{"formula": "ZnTiF6", "sg": "R-3", "case": "(11-20) surface, 13.3 Å film", "xc": "GGA-PBEsol", "theoretical smallest direct gap [eV]": 2.260}
{"formula": "InCrO3", "sg": "Pnma", "case": "(100) surface, 5.4 Å film", "xc": "HISS", "remark": "not the ground state; doubtful: it includes the strain energy of another functional's geometry", "surface energy [J/m²]": 1.75}
{"formula": "anti-K2NiF4-type Br2K4O", "case": "(1 0 0) surface plane, film thickness 10.2 Å", "xc": "HSE", "ionization energy [eV]": 3.49}
{"formula": "AlHLiO5P", "sg": "No. 2", "case": "neutral Al vacancy defect (Vac(Al)) (site 2 of 2), 36-atom supercell", "xc": "rev-vdW-DF2", "remark": "doubtful: differences from other cells or methods may come from unequal k-meshes, smearings or other settings", "largest spin moment on one atom [μB]": 0.547}